[r²SCAN+U] lanthanum titanium oxide (La3Ti2O7) in Fmmm, no. 69: electric field gradient (EFG) V_zz at titanium nuclei = -5.02 ×10²¹ V/m², (V_xx − V_yy)/V_zz at the Ti site = 0.44, modulus of the titanium nuclear quadrupole coupling e²Qq/h = 30.0 MHz, maximum titanium nuclear quadrupole resonance (NQR) frequency = 6.30 MHz
[r2SCAN] copper cobalt sulfide (Cu3CoS4) in I-42m, no. 121: shortest Co–S distance = 2.18 Å, shortest Cu–S distance = 2.25 Å
[r2SCAN] La3AgIn2 intermetallic in P4/mmm, no. 123: plasma frequency ω_p = 3.40 eV, root-mean-square Fermi velocity = 4.35 ×10⁵ m/s, bulk resistivity × electron mean free path = 21.9 ×10⁻¹⁶ Ω m², ħω_p,min = 3.35 eV, largest principal plasma frequency = 3.49 eV, best-axis ρλ = 21.8 ×10⁻¹⁶ Ω m²
[r²SCAN+rVV10] rubidium cadmium rhodium bromide (RbCdRhBr6) in P312, no. 149: number of electrons in occupied 4p states per Rb atom = 6.0, band center ε_4p − E_VBM of occupied Rb states = -9.79 eV, number of electrons in occupied 4d states per Cd atom = 10, band center ε_4d − E_VBM of occupied Cd states = -7.35 eV, number of electrons in occupied 4d states per Rh atom = 7.8, band center ε_4d − E_VBM of occupied Rh states = -1.86 eV
[r2SCAN] Na4Al3TaP6O24 in P1, no. 1: number of electrons in occupied 3p states per Al atom = 0.8, band center ε_3p − E_VBM of occupied Al states = -5.72 eV, number of electrons in occupied 5d states per Ta atom = 2.4, band center ε_5d − E_VBM of occupied Ta states = -5.06 eV, number of electrons in occupied 3p states per P atom = 1.1, band center ε_3p − E_VBM of occupied P states = -5.42 eV
[r²SCAN + SOC] RbCsGeSe3 in C2/m, no. 12: valence-band spin splitting = 0.00 meV, linear spin-splitting coefficient for holes = 0.00 eV Å, spin splitting Δ_CB = 0.00 meV, k-linear conduction-band spin-splitting coefficient = 0.00 eV Å
[HSE06] Y4ZnN2S in P-6m2: calculated energy gap = 0.0 eV
[r2SCAN] MgRhZn2 intermetallic in I4/mmm, no. 139: Rh 4d PDOS at E_F (states/eV/Rh atom) = 0.44, Zn 3d PDOS at E_F (states/eV/Zn atom) = 0.006
[r2SCAN] UK3O2F5 in I4_1/a, no. 88: shortest U–O distance = 1.82 Å, shortest U–F distance = 2.25 Å, shortest K–F distance = 2.54 Å
[r²SCAN+rVV10] yttrium zinc telluride (Y4ZnTe3) in Cmmm, no. 65: volume-specific absorption cross-section σ_abs/V of a small sphere in H₂O (400–700 nm) = 19 μm²/μm³, volume-specific absorption cross-section σ_abs/V of a small sphere in H₂O (700–1350 nm) = 11 μm²/μm³
[r²SCAN+U] ScCrO3 in Pnma: electric field gradient (EFG) V_zz at scandium nuclei = -4.77 ×10²¹ V/m², (V_xx − V_yy)/V_zz at the Sc site = 0.71, modulus of the scandium nuclear quadrupole coupling e²Qq/h = 25.3 MHz, maximum scandium nuclear quadrupole resonance (NQR) frequency = 5.14 MHz, electric field gradient (EFG) V_zz at chromium nuclei = 1.94 ×10²¹ V/m², (V_xx − V_yy)/V_zz at the Cr site = 0.70
[r2SCAN] radium platinum oxide (RaPt2O6) in P-31m, no. 162: formation enthalpy = -1.1 eV atom⁻¹